Calculated properties

chalcopyrite ZnSiP2 (space group I-42d, no. 122), Bi_{Si}, 1-in-8 replacement | DD-RSH-CAM (remark: doubtful) | total magnetic moment per cell 0.500 Bohr magnetons | largest single-site spin moment (m_max) 0.049 Bohr magnetons
TaTi2Sn2Se10 (space group P3m1, no. 156), As_{Se} (site 9 of 10), 1-in-30 replacement | HSE06+D3(BJ) | ΔE_sub 1.7 eV
RhFeNi2O6 (space group R3, no. 146), neutral V_{Ni} (site 1 of 2), 40-atom supercell | DFT (PBEsol) (remark: doubtful) | total magnetic moment per cell 4.069 Bohr magnetons | largest single-site spin moment (m_max) 1.471 Bohr magnetons
ZrGeO4 (space group P21/c) | r2SCAN meta-GGA | electron band mass 0.80 m₀
LaRhSi2 (001) surface (space group Cmcm, no. 63), film 4.2 angstroms in thickness | DFT (PBEsol) | theoretical band gap 0.0 eV [observed: bulk LaRhSi2 (oC16 (CeNiSi2 type), Cmcm): band gap = 0 eV (a metal, no gap)]
D019 WCo3 (space group P63/mmc, no. 194), Nb_{W}, 1-in-6 replacement | MS-PBEl (remark: doubtful: it includes the strain energy of another functional's geometry) | ΔE_sub -0.6 eV
LiBaBi (space group P63/mmc, no. 194), neutral V_{Li}, 24-atom supercell | r2SCAN meta-GGA (remark: doubtful) | total magnetic moment per cell 0.000 Bohr magnetons | largest single-site spin moment (m_max) 0.000 Bohr magnetons
Hf2TiS5Se (space group Cm, no. 8), nanosheet, 3L | PET-OMat-S+D3(BJ) (machine-learned potential) | energy of cleavage 0.4 J/m^2
ilmenite-type ZnSiO3 (space group R-3, no. 148), Au_{Zn}, 1-in-8 replacement | DFT-LDA | theoretical width of the largest electronic gap close to EF 1.887 eV | theoretical occupied-unoccupied gap 0.000 eV
La2ZnCrO6 (space group R-3, no. 148), Al_{Zn}, 1-in-4 replacement | HSE06 hybrid DFT (remark: doubtful) | theoretical width of the largest electronic gap close to EF 1.456 eV
Si2CGe (110) surface (space group Fmm2, no. 42), film 6.5 angstroms in thickness | DFT (PBEsol) | surface energy σ 1.2 J/m^2
Ti2Ni2Ag (space group P4/mbm, no. 127), Zr_{Ti}, 1-in-12 replacement | DFT-LDA (remark: doubtful: it includes the strain energy of another functional's geometry) | ΔE_sub 0.0 eV